Simulation summary

compound	case	functional	remark	work function [eV]
copper monosulfide	2D sheet, constrained to the FeS lattice	HSE06 hybrid DFT	doubtful: this k-mesh is coarse for a metal	6.75
molybdenum tin sulfide (MoSnS₄)	2D sheet	r2SCAN meta-GGA	-	5.88